Calculated properties

r2SCAN+D4 predicts that sulfur dichloride (SCl2) (P21) has a density of 2.13 g cm⁻³. DFT-r2SCAN predicts that Sr3Pd2O7 (I4/mmm) has a density of 6.13 g cm⁻³, a cohesive energy (E_coh) of 4.59 eV per atom and an electronic DOS g(EF) of 0.42 per eV per atom. DFT-r2SCAN predicts that UAsTe (I4/mmm) has a density of 9.36 g cm⁻³, an energy above the convex hull of competing phases of -48 meV/atom, a cohesive energy (E_coh) of 4.55 eV per atom and an electronic DOS g(EF) of 0.69 per eV per atom. Measurements on it find a density of 9.836 g/cm³ (UGeTe type, X-ray diffraction). DFT-r2SCAN gives ScRhF6 (R-3) a density of 4.12 g cm⁻³, an energy above the convex hull of competing phases of 22 meV/atom and a cohesive energy (E_coh) of 4.85 eV per atom. DFT-r2SCAN predicts that NbRhPd2 (P4/mmm) has a density of 11.31 g cm⁻³, an energy above the convex hull of competing phases of 41 meV/atom, a cohesive energy (E_coh) of 5.46 eV per atom and an electronic DOS g(EF) of 0.28 per eV per atom. r2SCAN+rVV10 predicts that KSrBi (P4/nmm) has a density of 4.13 g cm⁻³ and a cohesive energy (E_coh) of 2.63 eV per atom. DFT-r2SCAN predicts that K2NiAs2 (Cmcm) has a density of 3.73 g cm⁻³, a cohesive energy (E_coh) of 2.77 eV per atom and an electronic DOS g(EF) of 0.428 per eV per atom. DFT-PBE predicts that BaPt2Cd2 (I4/mmm) has a density of 10.22 g cm⁻³, an energy above the convex hull of competing phases of -3 meV/atom, a cohesive energy (E_coh) of 3.46 eV per atom and an electronic DOS g(EF) of 0.42 per eV per atom. r2SCAN+U+rVV10 gives CdMnWI7 (C2/m) a density of 5.76 g cm⁻³ and an energy above the convex hull of competing phases of 14 meV/atom. DFT-r2SCAN predicts that Sc3Co2Cd (P4/mmm) has a density of 5.71 g cm⁻³, an energy above the convex hull of competing phases of -3 meV/atom, a cohesive energy (E_coh) of 4.11 eV per atom and an electronic DOS g(EF) of 0.45 per eV per atom. DFT-PBE gives CuGaCl4 (P-42c) a density of 2.78 g cm⁻³, an energy above the convex hull of competing phases of -26 meV/atom and a cohesive energy (E_coh) of 2.92 eV per atom. r2SCAN+U predicts that LiNiVF7 (C2) has a density of 3.77 g cm⁻³.